Simulation summary

Within r2SCAN, As2Mg4Mn2Te3 (I-4m2) is found to have a maximum on-site magnetic moment of 4.11 μ_B, a J_s of 0.00 T and an energy advantage of parallel spin alignment over the best alternative arrangement of -385 meV per magnetic atom.

Within r²SCAN+rVV10, BrSe2 (Cm) is found to have an average volume per atom of 32.5 Å³ per atom.

F4O2P2 (P21/m) was studied in r²SCAN+D4, where its density equals 2.33 g cm⁻³ and its decomposition energy (negative if stable) equals 48 meV atom⁻¹.

Within r2SCAN, CuEuFS (P4/nmm) is found to have a heat of formation of -2.26 eV per atom.

BO3Sb (Cc) was studied in r²SCAN+D4, where its heat of formation equals -1.92 eV per atom.

Tl3CoCl6 (P21/c) was studied in r²SCAN+U, where its average volume per atom equals 27.2 Å³ per atom.

Within r2SCAN, As2BaTc2 (I4/mmm) is found to have a heat of formation of -0.63 eV per atom.

Al7CrH4O14 (P1) was studied in r²SCAN+U, where its bulk modulus B equals 205 GPa.

NaNi2O4 (P2/m) was studied in r²SCAN+U (remark: the magnetic order is undecided), where its maximum on-site magnetic moment equals 1.00 μ_B, its J_s equals 0.00 T and its energy advantage of parallel spin alignment over the best alternative arrangement equals 0.0 meV per magnetic atom.

iron tetrafluoride (Im-3) was studied in PBE, where its net magnetic moment μ equals 0.80 μB/atom.

Within r2SCAN, GaNiSc (P-62m) is found to have a heat of formation of -0.67 eV per atom.

Within r2SCAN, LiMoS2 (P-1) is found to have a net magnetic moment μ of 0.00 μB/atom.

BaAcSn2 (Fm-3m) was studied in r²SCAN+rVV10, where its average volume per atom equals 35.4 Å³ per atom.

Experimentally, LaIn3 (Pm-3m) has a formation enthalpy of -209 kJ/mol (AuCu3 type, 298 K, calorimetry). LaIn3 (Pm-3m) was studied in r2SCAN, where its heat of formation equals -0.59 eV per atom.

Within G0W0 from r²SCAN, zinc monoarsenide (Pbca) is found to have a minimum over k of E_c(k) − E_v(k) in r2SCAN-based G0W0 of 1.32 eV and a G₀W₀/r²SCAN gap difference E_g(direct) − E_g(fundamental) of 0.45 eV.

Within r2SCAN, Li3Cu3V2O8 (Pm) is found to have a density of 4.18 g cm⁻³, a decomposition energy (negative if stable) of 24 meV atom⁻¹ and a cohesive energy (E_coh) of 4.98 eV per atom.